| crystal | case | theory | work function [eV] |
|---|---|---|---|
| B1 CdSe(001) surface | thickness t = 8.6 Å | GGA-PBE | 5.1 |